Simulation summary

Ta3Ge [I-4], interstitial nickel atom; DFT (r2SCAN); binding energy (BE) of one additional Ni atom -1.93 eV; relaxation volume of one Ni interstitial 12.7 Å^3; change in the cell's net magnetic moment due to a single nickel interstitial 0.00 μB
V12Al3C8 [P63/mcm], interstitial nickel atom; DFT (r2SCAN); binding energy (BE) of one additional Ni atom -1.49 eV; relaxation volume of one Ni interstitial 9.7 Å^3; change in the cell's net magnetic moment due to a single nickel interstitial 0.00 μB
orthorhombic Ru2Ge3, interstitial nickel atom; DFT (LDA); binding energy (BE) of one additional Ni atom -0.81 eV; relaxation volume of one Ni interstitial 10.5 Å^3; change in the cell's net magnetic moment due to a single nickel interstitial 0.00 μB
D022 titanium trialuminide [I4/mmm], interstitial nickel atom; DFT (r2SCAN); binding energy (BE) of one additional Ni atom -0.23 eV; relaxation volume of one Ni interstitial 14.5 Å^3; change in the cell's net magnetic moment due to a single nickel interstitial 0.00 μB
tetragonal rutile stannic oxide, interstitial nickel atom; DFT (r2SCAN) (remark: may include the filling of a band); binding energy (BE) of one additional Ni atom -3.11 eV
Hf4CN [I41md], interstitial nickel atom; DFT (r2SCAN); binding energy (BE) of one additional Ni atom -1.61 eV; relaxation volume of one Ni interstitial 9.0 Å^3; change in the cell's net magnetic moment due to a single nickel interstitial 0.00 μB
Mg2ZnTe3 [Cc], interstitial Ni; r2SCAN+rVV10; binding energy (BE) of one additional Ni atom -1.75 eV; relaxation volume of one Ni interstitial 1.9 Å^3; change in the cell's net magnetic moment due to a single nickel interstitial 0.00 μB
Ta2Ge [Pnma], interstitial nickel atom; DFT (r2SCAN); binding energy (BE) of one additional Ni atom -1.93 eV; relaxation volume of one Ni interstitial 13.7 Å^3; change in the cell's net magnetic moment due to a single nickel interstitial 0.00 μB
Nb3Ge2 [P4/mbm], interstitial nickel atom; DFT (r2SCAN); binding energy (BE) of one additional Ni atom -1.14 eV; relaxation volume of one Ni interstitial 10.7 Å^3; change in the cell's net magnetic moment due to a single nickel interstitial 0.00 μB
Zr6C3O2 [C2/m], interstitial nickel atom; DFT (r2SCAN); binding energy (BE) of one additional Ni atom -0.95 eV; relaxation volume of one Ni interstitial 10.3 Å^3; change in the cell's net magnetic moment due to a single nickel interstitial 0.00 μB
monoclinic wolframite scandium orthoniobate, interstitial nickel atom; DFT (r2SCAN); binding energy (BE) of one additional Ni atom -3.38 eV; relaxation volume of one Ni interstitial 7.3 Å^3; change in the cell's net magnetic moment due to a single nickel interstitial 0.00 μB
Hf2Al4C5 [R-3m], interstitial nickel atom; DFT (r2SCAN); binding energy (BE) of one additional Ni atom -1.29 eV; relaxation volume of one Ni interstitial 4.6 Å^3; change in the cell's net magnetic moment due to a single nickel interstitial 1.7 μB
Pd3Sn4 [C2/m], interstitial Ni; DFT (r2SCAN); binding energy (BE) of one additional Ni atom 0.19 eV; relaxation volume of one Ni interstitial 5.5 Å^3; change in the cell's net magnetic moment due to a single nickel interstitial 0.00 μB
Fe5B2 [Cmmm], interstitial nickel atom; DFT (r2SCAN) (remark: with one B atom pushed out of its site, with the framework broken); binding energy (BE) of one additional Ni atom -3.29 eV
Ti3AlC4 [Pm-3m], interstitial nickel atom; DFT (r2SCAN) (remark: with the framework broken); binding energy (BE) of one additional Ni atom -2.01 eV
CuGeAsTe [R3m], interstitial nickel atom; r2SCAN+rVV10 (remark: with one Cu atom pushed out of its site, with the framework broken); binding energy (BE) of one additional Ni atom -0.59 eV
TiVC [I-42d], interstitial nickel atom; DFT-PBEsol; binding energy (BE) of one additional Ni atom -0.89 eV; relaxation volume of one Ni interstitial 6.8 Å^3; change in the cell's net magnetic moment due to a single nickel interstitial 0.00 μB
ordered Hf0.75Zr0.25N [P63/mmc], interstitial nickel atom; DFT (r2SCAN) (remark: with one N atom pushed out of its site, with the framework broken); binding energy (BE) of one additional Ni atom -5.71 eV
Sc8C4N [R-3m], interstitial nickel atom; DFT (r2SCAN) (remark: with one C atom pushed out of its site, with the framework broken); binding energy (BE) of one additional Ni atom -0.84 eV
ordered Mg0.75Cd0.25Se [P-43m], interstitial nickel atom; r2SCAN+rVV10; binding energy (BE) of one additional Ni atom -2.09 eV; relaxation volume of one Ni interstitial 7.1 Å^3; change in the cell's net magnetic moment due to a single nickel interstitial 0.00 μB
rutile titania [P42/mnm], interstitial nickel atom; DFT (r2SCAN) (remark: may include the filling of a band); binding energy (BE) of one additional Ni atom -2.00 eV
BaLa8CoSi6O26 [P3], interstitial Ni; DFT (r2SCAN) (remark: may include the filling of a band); binding energy (BE) of one additional Ni atom -2.20 eV
Sc5As4Te [Immm], interstitial Ni; DFT (r2SCAN); binding energy (BE) of one additional Ni atom -0.32 eV; relaxation volume of one Ni interstitial 10.0 Å^3; change in the cell's net magnetic moment due to a single nickel interstitial 0.00 μB
Zr5C3N2 [R-3m], interstitial nickel atom; DFT (r2SCAN); binding energy (BE) of one additional Ni atom -4.33 eV; relaxation volume of one Ni interstitial 14.0 Å^3; change in the cell's net magnetic moment due to a single nickel interstitial 0.00 μB
Ba3Nb16O23 [Cmmm], interstitial nickel atom; DFT (r2SCAN); binding energy (BE) of one additional Ni atom -3.19 eV; relaxation volume of one Ni interstitial 8.5 Å^3; change in the cell's net magnetic moment due to a single nickel interstitial 1.01 μB
ordered Hf0.5Ti2.5C2 [C2/m], interstitial nickel atom; DFT (r2SCAN); binding energy (BE) of one additional Ni atom -1.35 eV; relaxation volume of one Ni interstitial 9.0 Å^3; change in the cell's net magnetic moment due to a single nickel interstitial 0.00 μB